Relaxed structures from a DFT study of interstitial H at the Frank partial of vacancy type in Si (Fd-3m)

They can include metastable forms and reference structures, such as a clean host or a free molecule. Learned potentials proposed many of the starting structures, and made any amorphous part.

The defect in the dipole's cell (HSi616, net moment 1 μB), relaxed in r2SCAN:
617
Lattice="21.269 -20.057 -2.2998 19.0102 20.057 1.6686 0 0 15.3992" pbc="T T T"
Si 34.045 -6.06 -0.554
Si 34.062 -3.664 -0.567
Si 29.599 -3.13 -0.606
Si 36.3 -2.795 -0.577
Si 36.412 -0.402 -0.559
Si 31.87 -7.075 -0.522
Si 23.026 -11.031 -0.355
Si 29.714 -10.605 -0.433
Si 25.254 -10.159 -0.387
Si 25.286 -7.8 -0.392
Si 20.73 -7.3 -0.354
Si 27.478 -6.795 -0.431
Si 20.72 -4.993 -0.357
Si 27.511 -4.414 -0.425
Si 22.918 -4.218 -0.369
Si 18.601 -1.139 -0.399
Si 18.449 -17.276 -0.297
Si 20.719 -16.521 -0.316
Si 20.743 -14.171 -0.319
Si 22.998 -13.383 -0.345
Si 16.184 -13.321 -0.282
Si 16.196 -10.96 -0.28
Si 18.477 -10.342 -0.318
Si 18.492 -8.024 -0.331
Si 14.016 -6.882 -0.287
Si 14.033 -4.548 -0.327
Si 16.339 -4.17 -0.347
Si 22.764 -1.936 -0.33
Si 24.878 -1.123 -0.293
Si 11.756 -9.714 -0.185
Si 11.727 -7.326 -0.155
Si 24.851 1.144 -0.197
Si 7.354 -6.045 -0.077
Si 27.135 1.37 -0.069
Si 7.39 -3.63 -0.031
Si 9.66 -2.885 -0.039
Si 2.848 -0.38 0.081
Si 0.615 0.395 0.081
Si 7.31 0.44 0.147
Si 9.545 -0.348 0.25
Si 30.758 0.368 1.019
Si 30.734 -3.872 1.338
Si 32.921 -2.864 1.349
Si 13.18 -1.372 1.27
Si 32.987 -0.425 1.278
Si 30.718 -6.311 1.386
Si 15.46 -1.139 1.419
Si 39.737 -0.381 1.365
Si 37.503 0.396 1.373
Si 30.624 2.91 1.356
Si 32.892 3.659 1.395
Si 32.92 6.078 1.427
Si 26.368 -13.255 1.549
Si 26.395 -10.878 1.533
Si 28.575 -9.878 1.493
Si 28.613 -7.486 1.484
Si 24.119 -7.137 1.538
Si 24.118 -4.81 1.544
Si 26.308 -3.858 1.518
Si 19.6 -1.923 1.54
Si 15.416 1.126 1.51
Si 28.546 7.362 1.481
Si 28.516 9.749 1.521
Si 21.86 -17.288 1.609
Si 24.119 -16.488 1.591
Si 17.313 -14.126 1.638
Si 24.14 -14.125 1.577
Si 19.591 -13.424 1.608
Si 19.619 -11.085 1.603
Si 21.873 -10.316 1.573
Si 21.892 -7.984 1.566
Si 15.101 -7.753 1.634
Si 17.39 -7.245 1.596
Si 17.41 -4.947 1.58
Si 19.627 -4.229 1.569
Si 12.963 -3.657 1.596
Si 21.74 -1.151 1.584
Si 21.688 1.149 1.633
Si 17.52 1.948 1.566
Si 23.937 4.187 1.624
Si 26.242 4.571 1.602
Si 19.544 5.008 1.647
Si 26.257 6.907 1.591
Si 21.773 8.045 1.637
Si 21.792 10.363 1.648
Si 24.071 10.991 1.61
Si 24.09 13.351 1.632
Si 12.829 -10.647 1.724
Si 15.103 -10.098 1.651
Si 26.061 -1.57 1.655
Si 23.832 1.914 1.7
Si 17.347 4.226 1.666
Si 12.768 4.421 1.741
Si 19.537 7.314 1.667
Si 14.988 7.801 1.721
Si 15.023 10.159 1.734
Si 17.249 11.038 1.699
Si 17.285 13.389 1.711
Si 19.538 14.185 1.683
Si 19.574 16.535 1.701
Si 21.845 17.294 1.685
Si 8.409 -6.987 1.828
Si 10.655 -6.368 1.795
Si 10.66 -3.95 1.843
Si 12.796 6.799 1.761
Si 10.568 10.584 1.79
Si 3.98 -3.55 1.932
Si 6.249 -2.8 1.915
Si 27.677 0.138 1.939
Si 10.69 3.144 1.939
Si 6.239 6.053 1.923
Si 8.418 7.05 1.889
Si 3.968 0.408 2.019
Si 3.995 2.801 1.966
Si 6.23 3.66 1.95
Si 6.202 -0.387 2.054
Si 10.568 0.678 2.228
Si 29.71 -0.648 2.893
Si 12.608 -0.123 3.139
Si 29.584 -3.119 3.248
Si 31.853 -7.04 3.316
Si 34.034 -6.045 3.292
Si 34.043 -3.648 3.284
Si 36.279 -2.788 3.27
Si 36.31 -0.394 3.262
Si 34.068 0.404 3.253
Si 34.021 2.821 3.314
Si 36.295 3.566 3.297
Si 29.607 3.982 3.316
Si 29.713 -10.595 3.411
Si 27.476 -6.787 3.418
Si 27.504 -4.406 3.425
Si 16.45 -1.904 3.367
Si 14.222 1.582 3.442
Si 29.612 6.403 3.38
Si 31.859 7.021 3.365
Si 20.701 -16.528 3.534
Si 20.733 -14.177 3.53
Si 22.991 -13.385 3.504
Si 23.023 -11.033 3.494
Si 18.473 -10.345 3.532
Si 25.252 -10.158 3.462
Si 18.489 -8.027 3.518
Si 25.286 -7.797 3.456
Si 20.728 -7.302 3.494
Si 20.72 -4.996 3.49
Si 14.03 -4.55 3.523
Si 16.334 -4.173 3.503
Si 22.92 -4.218 3.476
Si 22.725 -1.94 3.518
Si 18.592 -1.139 3.461
Si 18.503 1.16 3.494
Si 20.634 1.938 3.528
Si 27.298 3.692 3.532
Si 22.846 4.97 3.543
Si 25.156 7.793 3.511
Si 25.162 10.133 3.522
Si 27.436 10.686 3.457
Si 18.421 -17.282 3.554
Si 16.175 -13.326 3.569
Si 16.192 -10.964 3.57
Si 14.013 -6.884 3.563
Si 24.825 -1.115 3.559
Si 24.795 1.151 3.65
Si 13.968 3.866 3.639
Si 20.632 4.244 3.564
Si 16.157 4.814 3.608
Si 16.156 7.14 3.634
Si 22.872 7.267 3.554
Si 18.38 7.993 3.603
Si 18.4 10.325 3.617
Si 20.652 11.099 3.584
Si 20.682 13.437 3.601
Si 16.138 14.133 3.64
Si 22.958 14.144 3.571
Si 16.163 16.496 3.647
Si 18.421 17.299 3.63
Si 11.753 -9.715 3.666
Si 11.725 -7.327 3.696
Si 11.665 7.489 3.704
Si 11.703 9.877 3.708
Si 13.881 10.882 3.665
Si 13.911 13.259 3.668
Si 7.356 -6.05 3.774
Si 7.393 -3.634 3.819
Si 9.663 -2.886 3.811
Si 27.068 1.401 3.79
Si 9.559 6.32 3.812
Si 2.822 -0.381 3.933
Si 0.572 0.392 3.933
Si 7.367 2.875 3.877
Si 9.548 3.891 3.86
Si 7.322 0.44 3.997
Si 9.554 -0.349 4.099
Si 30.694 0.391 4.91
Si 13.18 -1.37 5.122
Si 30.709 -6.302 5.241
Si 30.715 -3.862 5.199
Si 32.9 -2.864 5.209
Si 32.918 -0.424 5.15
Si 39.671 -0.38 5.213
Si 37.401 0.389 5.222
Si 30.592 2.93 5.21
Si 32.869 3.655 5.247
Si 28.575 -9.877 5.34
Si 28.611 -7.486 5.33
Si 15.458 -1.139 5.274
Si 32.909 6.074 5.279
Si 28.528 7.386 5.312
Si 21.863 -17.288 5.45
Si 24.12 -16.488 5.436
Si 24.14 -14.125 5.423
Si 26.368 -13.254 5.396
Si 26.395 -10.877 5.381
Si 21.87 -10.318 5.422
Si 21.89 -7.985 5.414
Si 17.389 -7.246 5.445
Si 24.117 -7.136 5.386
Si 17.409 -4.949 5.429
Si 24.116 -4.808 5.393
Si 19.626 -4.231 5.417
Si 26.302 -3.847 5.369
Si 12.964 -3.656 5.447
Si 19.6 -1.925 5.399
Si 21.74 -1.15 5.449
Si 15.428 1.126 5.373
Si 17.535 1.946 5.437
Si 26.202 4.621 5.426
Si 26.237 6.943 5.427
Si 28.509 9.763 5.362
Si 17.302 -14.135 5.489
Si 19.583 -13.43 5.458
Si 19.614 -11.09 5.452
Si 15.101 -10.099 5.501
Si 15.1 -7.755 5.483
Si 26.015 -1.56 5.492
Si 21.608 1.148 5.461
Si 23.724 1.934 5.505
Si 17.351 4.224 5.521
Si 23.908 4.202 5.467
Si 19.549 5.004 5.502
Si 19.542 7.31 5.521
Si 21.778 8.04 5.492
Si 21.796 10.358 5.501
Si 17.249 11.04 5.549
Si 24.076 10.983 5.464
Si 24.093 13.344 5.484
Si 19.535 14.186 5.533
Si 21.838 17.293 5.534
Si 12.828 -10.65 5.576
Si 10.655 -6.369 5.646
Si 12.771 4.418 5.592
Si 12.8 6.795 5.612
Si 14.99 7.801 5.568
Si 15.023 10.16 5.579
Si 10.56 10.607 5.632
Si 17.28 13.393 5.559
Si 19.565 16.537 5.55
Si 8.41 -6.992 5.682
Si 10.661 -3.95 5.694
Si 8.418 7.057 5.736
Si 3.979 -3.553 5.778
Si 6.249 -2.801 5.762
Si 27.584 0.176 5.773
Si 3.998 2.802 5.813
Si 10.692 3.142 5.789
Si 6.231 3.662 5.798
Si 6.24 6.056 5.77
Si 6.205 -0.389 5.895
Si 3.972 0.408 5.855
Si 10.568 0.677 6.079
Si 29.595 -0.615 6.736
Si 12.606 -0.124 6.991
Si 34.031 -6.065 7.135
Si 34.046 -3.678 7.125
Si 29.562 -3.096 7.113
Si 36.269 -2.793 7.125
Si 36.223 -0.396 7.147
Si 29.552 4.059 7.13
Si 31.845 -7.046 7.166
Si 16.452 -1.902 7.221
Si 33.933 0.397 7.178
Si 33.987 2.811 7.175
Si 36.274 3.556 7.152
Si 29.588 6.449 7.212
Si 31.85 7.017 7.217
Si 23.024 -11.032 7.341
Si 29.712 -10.602 7.256
Si 25.253 -10.159 7.31
Si 25.285 -7.799 7.303
Si 20.725 -7.305 7.342
Si 27.475 -6.794 7.264
Si 20.716 -4.999 7.34
Si 27.506 -4.414 7.268
Si 22.914 -4.222 7.325
Si 18.595 -1.138 7.319
Si 14.219 1.58 7.295
Si 27.246 3.771 7.347
Si 27.437 10.68 7.313
Si 18.441 -17.281 7.392
Si 20.713 -16.524 7.376
Si 20.74 -14.174 7.375
Si 22.995 -13.384 7.351
Si 16.162 -13.34 7.42
Si 16.185 -10.973 7.419
Si 18.469 -10.351 7.381
Si 18.486 -8.031 7.367
Si 14.015 -6.882 7.413
Si 14.033 -4.548 7.373
Si 16.338 -4.17 7.354
Si 22.742 -1.943 7.383
Si 24.846 -1.114 7.435
Si 18.535 1.162 7.37
Si 24.624 1.15 7.449
Si 20.675 1.935 7.421
Si 20.639 4.241 7.424
Si 22.853 4.966 7.41
Si 22.877 7.264 7.414
Si 25.163 7.783 7.379
Si 25.164 10.125 7.382
Si 20.653 11.097 7.434
Si 20.682 13.436 7.448
Si 22.958 14.142 7.419
Si 11.755 -9.713 7.516
Si 11.726 -7.326 7.546
Si 26.837 1.522 7.522
Si 13.97 3.865 7.49
Si 16.158 4.816 7.459
Si 16.156 7.143 7.483
Si 11.662 7.495 7.548
Si 18.381 7.993 7.453
Si 11.697 9.887 7.549
Si 18.401 10.325 7.465
Si 13.88 10.88 7.507
Si 13.906 13.255 7.508
Si 16.13 14.138 7.487
Si 16.151 16.503 7.494
Si 18.409 17.3 7.478
Si 7.356 -6.05 7.625
Si 7.392 -3.634 7.669
Si 9.662 -2.886 7.661
Si 0.583 0.392 7.748
Si 7.367 2.875 7.724
Si 9.547 3.891 7.707
Si 9.559 6.321 7.657
Si 2.828 -0.382 7.762
Si 7.317 0.439 7.844
Si 9.55 -0.35 7.948
Si 29.794 0.655 8.757
Si 13.177 -1.371 8.974
Si 39.72 -0.381 9.028
Si 37.476 0.391 9.025
Si 30.474 3.029 9.03
Si 30.708 -6.298 9.092
Si 30.709 -3.846 9.061
Si 32.958 -2.945 9.092
Si 15.455 -1.14 9.126
Si 32.823 3.61 9.102
Si 32.891 6.047 9.133
Si 26.369 -13.259 9.244
Si 26.393 -10.884 9.228
Si 28.577 -9.888 9.185
Si 28.609 -7.501 9.177
Si 24.122 -7.131 9.233
Si 24.125 -4.797 9.238
Si 26.325 -3.848 9.213
Si 33.115 -0.561 9.249
Si 15.424 1.125 9.225
Si 28.538 7.374 9.186
Si 28.513 9.756 9.222
Si 21.864 -17.287 9.299
Si 24.121 -16.489 9.285
Si 17.319 -14.126 9.333
Si 24.14 -14.127 9.272
Si 19.596 -13.423 9.305
Si 19.621 -11.083 9.299
Si 21.875 -10.314 9.27
Si 21.895 -7.979 9.261
Si 15.105 -7.749 9.332
Si 17.394 -7.242 9.296
Si 17.415 -4.944 9.28
Si 19.632 -4.227 9.269
Si 12.964 -3.657 9.297
Si 19.607 -1.921 9.254
Si 26.173 -1.53 9.308
Si 21.749 -1.147 9.305
Si 17.53 1.947 9.292
Si 23.931 4.193 9.334
Si 26.231 4.593 9.323
Si 26.249 6.923 9.304
Si 21.779 8.041 9.346
Si 24.076 10.984 9.318
Si 24.092 13.344 9.334
Si 12.835 -10.641 9.424
Si 15.108 -10.093 9.351
Si 27.607 0.391 9.409
Si 21.68 1.153 9.364
Si 23.82 1.922 9.439
Si 17.351 4.226 9.373
Si 12.769 4.421 9.439
Si 19.55 5.005 9.356
Si 19.541 7.311 9.372
Si 14.987 7.805 9.417
Si 15.02 10.164 9.426
Si 21.796 10.359 9.352
Si 17.248 11.04 9.394
Si 17.279 13.392 9.402
Si 19.535 14.186 9.378
Si 19.567 16.535 9.392
Si 21.839 17.292 9.378
Si 8.41 -6.992 9.533
Si 10.655 -6.369 9.496
Si 10.66 -3.95 9.544
Si 12.797 6.799 9.458
Si 10.557 10.603 9.481
Si 3.978 -3.55 9.626
Si 6.248 -2.801 9.611
Si 10.69 3.145 9.638
Si 6.23 3.66 9.645
Si 6.239 6.053 9.617
Si 8.417 7.052 9.582
Si 6.199 -0.388 9.742
Si 3.964 0.408 9.698
Si 3.995 2.801 9.659
Si 10.563 0.679 9.928
Si 31.085 -0.27 10.379
Si 12.601 -0.122 10.84
Si 31.861 -7.052 11.01
Si 34.052 -6.076 11.007
Si 34.086 -3.692 11.011
Si 29.476 -3.412 11.035
Si 36.317 -2.8 10.979
Si 36.491 -0.412 11.004
Si 34.312 0.377 11.037
Si 34.04 2.793 11.004
Si 36.303 3.565 10.988
Si 29.712 -10.598 11.11
Si 27.429 -6.905 11.117
Si 27.419 -4.579 11.132
H 29.015 -1.987 11.116
Si 16.45 -1.903 11.072
Si 14.215 1.582 11.144
Si 29.604 4.035 11.051
Si 29.616 6.436 11.095
Si 31.867 7.029 11.068
Si 18.45 -17.278 11.245
Si 20.718 -16.524 11.228
Si 20.739 -14.177 11.227
Si 22.992 -13.394 11.201
Si 23.013 -11.048 11.192
Si 18.486 -10.334 11.231
Si 25.236 -10.194 11.16
Si 18.501 -8.016 11.217
Si 25.247 -7.851 11.156
Si 20.74 -7.291 11.192
Si 20.734 -4.983 11.189
Si 14.033 -4.549 11.223
Si 16.338 -4.171 11.204
Si 22.936 -4.206 11.174
Si 22.81 -1.922 11.209
Si 18.592 -1.138 11.167
Si 24.937 -1.109 11.237
Si 18.529 1.161 11.221
Si 25.165 7.783 11.237
Si 25.165 10.126 11.235
Si 27.439 10.68 11.167
Si 16.2 -13.309 11.267
Si 16.206 -10.949 11.268
Si 14.016 -6.882 11.263
Si 24.904 1.154 11.344
Si 20.668 1.936 11.276
Si 27.31 3.7 11.252
Si 13.967 3.867 11.338
Si 20.643 4.242 11.276
Si 16.155 4.819 11.308
Si 22.86 4.964 11.263
Si 16.153 7.145 11.332
Si 22.879 7.262 11.267
Si 18.379 7.995 11.303
Si 18.399 10.327 11.313
Si 20.651 11.1 11.284
Si 20.68 13.438 11.296
Si 16.136 14.132 11.332
Si 22.957 14.144 11.268
Si 16.163 16.495 11.337
Si 18.419 17.299 11.321
Si 11.757 -9.712 11.366
Si 11.727 -7.325 11.396
Si 11.661 7.494 11.395
Si 11.698 9.883 11.395
Si 13.879 10.883 11.358
Si 13.908 13.258 11.36
Si 7.355 -6.049 11.474
Si 7.391 -3.633 11.518
Si 9.66 -2.886 11.51
Si 27.199 1.39 11.469
Si 9.556 6.323 11.507
Si 2.828 -0.379 11.612
Si 0.584 0.393 11.6
Si 7.364 2.876 11.573
Si 9.544 3.892 11.557
Si 7.312 0.44 11.692
Si 9.545 -0.349 11.796
Si 31.048 0.475 12.641
Si 13.173 -1.371 12.821
Si 30.756 -3.944 12.926
Si 32.937 -2.874 12.908
Si 33.185 -0.434 12.929
Si 39.775 -0.382 12.92
Si 37.558 0.398 12.935
Si 30.674 2.968 12.918
Si 32.934 3.678 12.944
Si 28.578 -9.892 13.047
Si 28.612 -7.508 13.038
Si 30.737 -6.357 12.956
Si 15.45 -1.139 12.974
Si 32.942 6.092 12.975
Si 28.545 7.373 13.042
Si 24.123 -16.488 13.139
Si 24.141 -14.126 13.125
Si 26.369 -13.259 13.099
Si 26.394 -10.885 13.083
Si 21.875 -10.317 13.123
Si 21.89 -7.984 13.117
Si 17.397 -7.24 13.145
Si 24.115 -7.144 13.091
Si 17.418 -4.942 13.128
Si 24.109 -4.815 13.1
Si 19.637 -4.225 13.116
Si 26.299 -3.882 13.074
Si 12.962 -3.658 13.146
Si 19.63 -1.92 13.088
Si 21.779 -1.15 13.13
Si 15.418 1.126 13.074
Si 17.524 1.949 13.139
Si 28.516 9.755 13.075
Si 21.868 -17.286 13.155
Si 17.327 -14.118 13.187
Si 19.601 -13.42 13.158
Si 19.622 -11.082 13.152
Si 15.11 -10.093 13.2
Si 15.107 -7.749 13.182
Si 26.106 -1.58 13.189
Si 21.722 1.15 13.184
Si 23.875 1.908 13.249
Si 17.349 4.227 13.221
Si 23.941 4.184 13.182
Si 26.24 4.579 13.173
Si 19.548 5.007 13.204
Si 26.258 6.913 13.151
Si 19.539 7.314 13.221
Si 21.777 8.042 13.195
Si 21.794 10.361 13.201
Si 17.247 11.042 13.244
Si 24.074 10.986 13.167
Si 24.091 13.347 13.184
Si 19.535 14.188 13.227
Si 19.569 16.538 13.242
Si 21.84 17.295 13.228
Si 12.836 -10.643 13.273
Si 10.655 -6.368 13.345
Si 12.766 4.422 13.288
Si 12.795 6.8 13.307
Si 14.985 7.806 13.266
Si 15.02 10.164 13.276
Si 10.562 10.599 13.327
Si 17.28 13.393 13.253
Si 8.409 -6.991 13.382
Si 10.659 -3.95 13.393
Si 8.417 7.055 13.434
Si 3.978 -3.547 13.477
Si 6.247 -2.798 13.461
Si 27.745 0.121 13.454
Si 3.995 2.802 13.511
Si 10.687 3.144 13.488
Si 6.23 3.661 13.496
Si 6.239 6.055 13.469
Si 6.198 -0.386 13.593
Si 3.963 0.409 13.552
Si 10.557 0.678 13.776
Si 29.795 -0.655 14.351
Si 12.595 -0.126 14.688
Si 36.32 3.576 14.847
Si 16.456 -1.902 14.912
Si 34.21 0.415 14.857
Si 34.058 2.828 14.869
Si 29.633 3.993 14.878
Si 29.624 6.409 14.936
Si 31.872 7.026 14.913
Si 14.202 1.582 14.989
Si 27.439 10.68 15.016
Si 18.547 1.161 15.053
Si 20.691 1.934 15.097
Si 27.326 3.672 15.083
Si 20.643 4.241 15.12
Si 22.859 4.961 15.104
Si 22.88 7.26 15.11
Si 25.167 7.78 15.078
Si 25.166 10.124 15.081
Si 20.649 11.103 15.132
Si 20.68 13.441 15.146
Si 22.955 14.148 15.117
Si 13.964 3.868 15.187
Si 16.152 4.821 15.156
Si 16.15 7.147 15.181
Si 11.662 7.493 15.247
Si 18.375 7.997 15.151
Si 11.699 9.882 15.248
Si 18.397 10.329 15.163
Si 13.884 10.872 15.216
Si 13.92 13.243 15.223
Si 16.144 14.127 15.19
Si 16.179 16.489 15.199
Si 18.433 17.299 15.181
Si 7.363 2.876 15.425
Si 9.545 3.892 15.408
Si 9.556 6.322 15.359
